{"compound": "GdNiAl2", "space_group": "#63", "method": "r²SCAN", "net spin moment [μB/atom]": 1.84}
{"compound": "CsRbKSb", "space_group": "#216", "method": "r2SCAN+rVV10", "net spin moment [μB/atom]": 0.00}
{"compound": "Ti3O2N2H", "space_group": "P-3m1", "method": "GGA-PBE", "net spin moment [μB/atom]": 0.00}
{"compound": "CaSc2SnO6", "space_group": "#2", "method": "GGA-PBE", "net spin moment [μB/atom]": 0.00}
{"compound": "K2LiGaAs2", "space_group": "Ibam", "method": "rev-vdW-DF2", "net spin moment [μB/atom]": 0.00}
{"compound": "ZrTiAl2", "space_group": "P4/mmm", "method": "r²SCAN", "net spin moment [μB/atom]": 0.00}
{"compound": "Ba2YNiO6", "space_group": "Fm-3m", "method": "r2SCAN+U", "net spin moment [μB/atom]": 0.10}
{"compound": "B2 HfPt", "space_group": "Pm-3m", "method": "r²SCAN", "net spin moment [μB/atom]": 0.00}